With r²SCAN on r²SCAN+rVV10 geometries, we obtain for a surface Cu atom (bonded to H and 9 Cu, and to Si of the adsorbate; 0.1 Å above the adsorbate-free surface's top heavy atom) beside reacted SiH2Br2 (split into BrH2Si (on Cu) and Br (on Cu)) on bare Cu(111) (coverage 1.14 per nm²) (remark: other products may be lower) a Cu Bader charge (ground state) of 0.05 e and a net Bader charge of the core-ionized copper atom, core-hole charge included of 0.56 e.

Calculations on gaseous FeH(CO)4 (name: tetracarbonylhydridoiron) with binary-encounter-Bethe (BEB) theory on G0W0 levels//ωB97X-D3(BJ) (remark: not checked against measurements) yield a peak total electron-impact ionisation cross-section of 16.1 Å² and an electron energy at the ionization cross section maximum of 98 eV.

With G0W0@ωB97X-D3(BJ)//ωB97X-D3(BJ), we obtain for gaseous OAc (name: the neutral radical of the acetato ligand) (remark: not checked against measurements) a binding energy of occupied level 1 counted down from the HOMO, degenerate levels counted once of 11.4 eV, a binding energy of occupied level 2 counted down from the HOMO, degenerate levels counted once of 11.9 eV, a binding energy of occupied level 3 counted down from the HOMO, degenerate levels counted once of 12.5 eV, a binding energy of occupied level 4 counted down from the HOMO, degenerate levels counted once of 13.0 eV, a binding energy of occupied level 5 counted down from the HOMO, degenerate levels counted once of 14.8 eV and a binding energy of occupied level 6 counted down from the HOMO, degenerate levels counted once of 15.3 eV.

With G0W0@ωB97X-D3(BJ)//ωB97X-D3(BJ), we obtain for gaseous Se(NHMe)2 (name: bis(methylamido)selenium) a binding energy of occupied level 1 counted down from the HOMO, degenerate levels counted once of 8.6 eV, a binding energy of occupied level 2 counted down from the HOMO, degenerate levels counted once of 9.2 eV, a binding energy of occupied level 3 counted down from the HOMO, degenerate levels counted once of 10.2 eV, a binding energy of occupied level 4 counted down from the HOMO, degenerate levels counted once of 11.8 eV, a binding energy of occupied level 5 counted down from the HOMO, degenerate levels counted once of 13.4 eV and a binding energy of occupied level 6 counted down from the HOMO, degenerate levels counted once of 14.2 eV.

With transition-state theory with Eckart tunneling on PW6B95-D3(BJ)//ωB97X-D3(BJ), we obtain for the gas-phase reaction Nb(OH)Cl4 + H2O → Nb(OH)2Cl3 + HCl (remark: the same calculation in ωB97M-V missed its lab check on rates) a common logarithm of the high-pressure limiting rate coefficient in cm³ molecule⁻¹ s⁻¹ at 100 °C of -15.5, a common logarithm of the high-pressure limiting rate coefficient in cm³ molecule⁻¹ s⁻¹ at 200 °C of -15.1, a common logarithm of the high-pressure limiting rate coefficient in cm³ molecule⁻¹ s⁻¹ at 300 °C of -14.8 and a common logarithm of the high-pressure limiting rate coefficient in cm³ molecule⁻¹ s⁻¹ at 400 °C of -14.6.

Calculations on gaseous LaCl3(NH3) (name: amminetrichlorolanthanum) with binary-encounter-Bethe (BEB) theory on G0W0 levels//ωB97X-D3(BJ) (remark: not checked against measurements) yield a total electron ionization cross section at 12 eV of 0.736 Å², a total electron ionization cross section at 15 eV of 3.99 Å², a total electron ionization cross section at 20 eV of 8.49 Å², a total electron ionization cross section at 30 eV of 14.3 Å², a total electron ionization cross section at 50 eV of 18.8 Å² and a total electron ionization cross section at 70 eV of 19.4 Å².

Calculations on a C₃-back-bonded Si dangling bond near the polar-face interfaces of nitrided SiO2 with 4H-SiC (0.7 Å into the 4H-SiC from interface 1, the Si face, (0001), of 4H-SiC against nitrided SiO2, total charge 0, reaction: Si-H + HCl → Si-Cl + H2) with HISS (remark: one path at one site in one model; not checked against measurements) yield an initial-state energy relative to the isolated neutral passivated site and gas-phase HCl of 1.50 eV, a transition-state energy ETS referenced to the isolated neutral passivated dangling bond and HCl(g) of 2.87 eV and a reaction energy referenced to isolated reactants, with the products fully separated of -0.34 eV.

Calculations on monoclinic P21/c HfO2 co-doped with Sc (12.5%) and W (6.25%) on the cation sublattice (zero stress, one Hf26Sc4W2O64 special quasirandom structure (SQS)) with r²SCAN+rVV10 yield a CN_eff(O) of 3.4 and a mean interatomic distance from O to its bonded neighbors of 2.111 Å.

Calculations on In-doped MgZnO2 (Pmc2₁) with 3.12% of the Zn sites replaced by In (6.6×10²⁰ cm⁻³) (neutral dopants arranged periodically in an ordered alloy, fixed undoped r2SCAN cell, without spin-orbit interaction) with TASK on r²SCAN geometries (remark: the same calculation in HSE06 missed its lab check) yield an optical (conductivity) effective mass of electrons in the a direction (undoped host, RBA, same carrier density) of 0.446 m_0, a rigid-band electron optical mass along [010] of the dopant-free host at the same carrier concentration of 0.473 m_0 and a c-axis electron conductivity mass of the pristine host under equivalent rigid-band n-type doping of 0.458 m_0.

Calculations on HfO2 (orthorhombic, Pca21, polar) with 1.56% of the anions replaced by N and 1.56% by F (mechanically free Hf32O62NF cell, single-domain switching, spacer layers turning polar and polar layers nonpolar) with PBEsol (remark: the same calculation in r2SCAN+rVV10 missed its lab check; another path to the same state is lower; real films switch at far lower fields) yield an ideal coercive field from the steepest point of the switching energy profile, forward of 17.2 MV/cm and a backward-switching intrinsic Ec, from the steepest gradient of the energy–polarization path of 13.5 MV/cm.

Calculations on Cu substituting for Ru at the Σ5 (210)[001] symmetric tilt grain boundary in CsCl-type RuAl (2.51 solute atoms per nm²) with r²SCAN + Landauer transport (remark: this method missed its lab check on pure metals' clean boundaries; the solute hardly binds there; the solute's site lies off the boundary plane; may not be converged) yield a segregation-induced change in GB specific resistance of 0.060 fΩ m², a specific resistance of 1.87 fΩ m², an average electron reflection coefficient of 71.4 % and an area-normalized Landauer conductance of 0.3820 ×10¹⁵ S/m².

Calculations on the complex formed by a nitrogen-for-oxygen substitution and a tin-for-gallium substitution (N_{O}–Sn_{Ga}) in InGaZnO4 (P2/m, monoclinic) (ordered cation arrangement, at the O site with 2 Ga and 2 Zn nearest neighbours, mean distance 2.03 Å, net magnetization 1 μB in charge state +1 and 0 μB in charge state 0, metastable structure in charge state 0) with HISS (remark: this method missed its lab check) yield a donor level (+1/0) above Ev of 1.99 eV and a donor level (+1/0) below Ec of 2.05 eV.

Calculations on the formation of Ru(CH2CHCH2)2(NH2)2 from Ru(CH2CHCH2)2 and N2H4 by gas-phase oxidative addition with ωB97M-V//ωB97X-D3(BJ) (remark: this method missed its lab check on activation energies; spin-contaminated) yield a 298 K enthalpy of the transition structure for elementary step 2 of 2 on the singlet PES relative to infinitely separated reactants of 27.2 kJ/mol.

With r²SCAN+rVV10, we obtain for polar orthorhombic Hf0.5Zr0.5O2 (space group 29) with cation-site Ba at 3.12% and compensating O vacancies on 1.56% of the O sublattice (epitaxially strained to the (001) plane of the polar phase at +1% biaxial strain, in its own lowest-energy orientation, single Zr16Hf15BaO63 SQS) (remark: not checked against measurements) a shortest lattice parameter of the pseudocubic cell of 5.024 Å, an intermediate edge length of the pseudocubic cell of 5.093 Å and a longest pseudocubic lattice parameter of 5.325 Å.

With detailed balance with unit sticking on RPBE//rev-vdW-DF2, we obtain for SiI4 adsorbed on Si-terminated HfSi(210) (axes b < c < a) (remark: the same calculation in rev-vdW-DF2 missed its lab check on binding energies; an adsorbate has partly split; a pose with a barely broken bond is lower; some starts fell apart, so it may be short-lived) a log10 of the rate constant for desorption in s⁻¹ at 200 °C of 2.8, a log10 of the rate constant for desorption in s⁻¹ at 300 °C of 5.1 and a log10 of the rate constant for desorption in s⁻¹ at 400 °C of 6.7.

Calculations on the reaction Si-Si + H2 → Si-H + H-Si of one molecule with one Si-Si bond in amorphous silicon nitride with excess silicon and 13 at.% incorporated H (SiN:H, simulated as Si52N56H16) (Si–Si bond of 2.37 Å selected to give a low product energy, with 3 N and 1 Si around the attacked Si and 3 N plus 1 Si on the leaving Si, at angles of 98°, 98° and 117° to the bond) with PBE0-D3(BJ) on r²SCAN+rVV10 geometries (remark: the glass is a bond-switching model) yield a calculated Eg(Γ) before the molecule arrives of 3.99 eV, a calculated Γ–Γ gap of the periodic cell at the reactant-complex geometry of 4.00 eV and a calculated cell bandgap at the Γ point after the reaction of 4.01 eV.

With PBEsol on HSE06 geometries, we obtain for the complex formed by a tantalum-for-hafnium substitution and the hydrogen interstitial (Ta_{Hf}–H_{i}) in ordered Hf0.5Zr0.5O2 (Pc, monoclinic) (polar orthorhombic phase, Hf and Zr in alternate (001) planes, charge +1, spin 1/2, about C1 symmetry, nucleus: Ta with 7 O at 2.01 to 2.31 Å, part of the defect and with the most spin) (remark: transition-metal guests' couplings missed their lab check; this charge is never the stable one; the orbital term is left out, and may be large; the isotropic part lacks core polarization) a tantalum-181 axial hyperfine constant (A∥ − a)/2 of -61.7 MHz.

With r2SCAN, we obtain for interstitial N in wurtzite AlN (P63mc) (net spin 1 μB at charge 0 and 0 μB at charge -1) (remark: such values missed their lab check) an emission linewidth at 0 K for hole capture by the -1 charge state of 0.48 eV.

Calculations on Ga on Si's site next to Ga on Si's site in alpha-quartz SiO2 (P3221) (charge -1, spin 1/2, about C1 symmetry, nucleus: Ga with 4 O at 1.78 to 1.90 Å, part of the defect, 1.9 Å from the atom with the most spin) with HSE06 yield a ⁶⁹Ga quadrupole coupling constant of 34.7 MHz, a quadrupole asymmetry parameter of 0.09, a site spin magnetisation (Voronoi-cell integration) of -0.005 electrons, a s contribution to the site's PAW-sphere spin magnetisation of -0.005 electrons, a p-orbital spin population in the atom's PAW sphere of -0.011 electrons and a d-orbital spin population in the atom's PAW sphere of 0.005 electrons.

Calculations on diffusion of the pair of substitutional B and a vacancy on Si sites along the (112)[1-10] symmetric tilt grain boundary in C11b MoSi2 with r2SCAN (remark: not checked against measurements) yield a migration energy barrier in the [1-10] direction of 2.09 eV, a migration energy barrier in the [11-1] direction of 2.46 eV, a lowest activation energy for migration along the boundary minus that in the bulk of 1.48 eV and a migration barrier in the easiest direction minus the bulk's, plus the segregation energy of -1.59 eV.

Calculations on the etch step (*Ge)(*GeH)2GeI + I(g) → (*GeH)2GeI2 + *Ge• (I• breaking the Ge-Ge back bond) on Ge(110), with one H on each top Ge atom (1.36 nm² cell) with transition-state theory on r²SCAN+rVV10 (remark: this method missed its lab check on barriers; semilocal DFT tends to lower or remove radicals' barriers) yield a log10 of the rate constant (s⁻¹) from the adsorbed state at 25 °C of 5.3, a log10 of the rate constant (s⁻¹) from the adsorbed state at 250 °C of 8.5 and a log10 of the rate constant (s⁻¹) from the adsorbed state at 600 °C of 10.3.

With HSE06 ΔSCF on r²SCAN geometries, we obtain for a Ga atom (neighbours O at 1.84, 1.85 and 1.99 Å; H at 1.56 Å; nearest metal Ga at 2.99 Å; 1.56 Å from the defect) at an O vacancy holding two H (charge 0; as two H on metals; the missing O was bonded to 2 Ga and 1 Zn; nearest metals Ga at 1.8 Å, Ga at 2.4 Å, Zn at 2.6 Å, Ga at 3.0 Å and Ga at 3.6 Å) in amorphous In-Ga-Zn-O (In:Ga:Zn = 1:4:1) (remark: not checked against measurements; a learned potential made the glass; includes a lasting rearrangement of the glass) a ΔBE(Ga 2p) relative to the Ga mean in the defect-free film of -0.36 eV.

Calculations on a fluorine-for-oxygen substitution (F_{O}) in zircon (ZrSiO4) (spin magnetic moments of 0 and 1 μB in charge states +1 and 0, respectively) with HISS (remark: one charge is never the lowest (negative U); such values missed their lab check) yield a relaxation energy in charge state +1, from the equilibrium geometry of charge state 0 of 1.11 eV, a S (q = +1, from the q = 0 geometry) of 20, an effective phonon frequency ħΩ for charge state +1 in the +1/0 configuration coordinate diagram of 48 meV, a relaxation energy in charge state 0, from the equilibrium geometry of charge state +1 of 1.05 eV, a S (q = 0, from the q = +1 geometry) of 19 and an effective phonon frequency ħΩ for charge state 0 in the +1/0 configuration coordinate diagram of 47 meV.

With ωB97M-V/SMD//B3LYP-D4, we obtain for the first intermediate in the aqueous cleavage of the Si-N bond of Si(NH2)2(OH)-NH2 (a cluster model of silicon nitride) by HO2⁻ (keeping its O-O bond) (3 further explicit waters, etchant at 1 mol/L, associative path; at this point: adduct) a Wiberg bond index (WBI) for the Si-N bond to the departing group of 0.71, an IAO atomic charge at the Si centre of 1.73 e and a net atomic charge of the leaving N from IAO population analysis of -1.00 e.

Calculations on an O atom (bonded to 4 In at 2.14 to 2.29 Å) in amorphous In-Ga-Zn-O (In:Ga:Zn = 5:1:3) (no defects, quench #5) with r2SCAN (remark: such values missed their lab check; a learned potential made the glass; the sign means little, as η is near 1) yield a ¹⁷O quadrupolar coupling constant C_Q of 3.78 MHz and a η (EFG) of 0.90.

With r2SCAN, we obtain for beryllium diffusing by the vacancy mechanism in Nb2N (P-31m, trigonal) (substituting for Nb, as a complex with a vacant Nb site) (remark: not checked against measurements; activation energies built on it missed their lab check) an activation energy for migration within the (001) plane of 2.65 eV, an upper limit on the migration energy for diffusion in all three dimensions of 3.20 eV and a highest saddle-point energy for solute jumps, relative to the most stable solute–vacancy pair of 2.65 eV.

Calculations on Rh migration by the vacancy mechanism in Ta2N (P-31m) (on Ta's site, paired with a vacancy of Ta) with PBEsol on r²SCAN geometries (remark: not checked against measurements; activation energies built on it missed their lab check) yield an activation energy for migration within the (001) plane of 3.37 eV, an upper limit on the migration energy for diffusion in all three dimensions of 3.87 eV and a highest saddle-point energy for solute jumps, relative to the most stable solute–vacancy pair of 1.83 eV.

With TASK on r²SCAN geometries, we obtain for AlSb (F-43m) with Ge on 3.12% of the Al sites (5.4×10²⁰ cm⁻³) (periodic array of neutral dopants, at the undoped r2SCAN+rVV10 lattice, no spin-orbit coupling) (remark: not checked against measurements) a calculated ⟨E⟩ − Ev of the minority-spin impurity band in the bandgap of 1.65 eV, a calculated E_bottom(in-gap impurity band, minority spin) − E_VBM of 1.32 eV, a calculated energy from the top of the valence band to the top of the minority-spin impurity band within the bandgap of 1.74 eV, a percentage occupancy of the spin-down (minority) impurity band in the gap of 6 %, a Ge-projected weight of the in-gap impurity band (minority spin) of 22 % and a contribution from the neighbours of Ge to the impurity band in the band gap (minority spin) of 51 %.

With RPBE ΔSCF on r²SCAN+rVV10 geometries, we obtain for a Co atom (in C6H5CoO; bonded to 6 C, and to 3 Al of the surface) of the adsorbed product of the step CoCp(CO)2 → Co(C5H5)(CO)* + CO* on Al(111) (clean surface) (adsorbed at an areal density of 0.91/nm²) (remark: its lab check passed, but had no case like this; its calibration, in a metal, may not carry over; the product may have lower forms; less sure for a transition metal in a compound) a BE(Co 2p3/2) relative to the Fermi edge with single-line experimental calibration of 779.17 eV.

Calculations on W (Pm-3n, cubic) (A15 structure, (001)[010] shear, all other stress components relaxed) with RPBE yield a Cauchy shear stress τ under 1.4% shear deformation of 1.37 GPa, a Cauchy shear stress τ under 3.5% shear deformation of 3.44 GPa, a Cauchy shear stress τ under 7% shear deformation of 6.88 GPa, a Cauchy shear stress τ under 10.5% shear deformation of 10.3 GPa, a Cauchy shear stress τ under 14% shear deformation of 13.7 GPa and a Cauchy shear stress τ under 17.5% shear deformation of 16.7 GPa.

With RPBE on rescaled rev-vdW-DF2 geometries, we obtain for a single Zr_Si defect 2.5 Å beneath the Si-terminated t-WSi2(112) surface (remark: the same calculation in rev-vdW-DF2 missed its lab check on pure metals; metastable, as a structure with a displaced host atom lies lower) a Zr_Si defect formation energy with chemical potentials from solid Zr and solid Si of 1.24 eV and an impurity segregation energy, E(this site) − E(same site type 4.4 Å deep) of -0.17 eV.

With all-electron r²SCAN ΔSCF on r²SCAN+rVV10 geometries, we obtain for an N atom (bonded to 2 H and N) of gaseous methylhydrazine (MeNHNH2) (isolated gas-phase molecule) a ΔEB(N 1s) relative to N bound to 3 H in NH3(g) of 0.17 eV.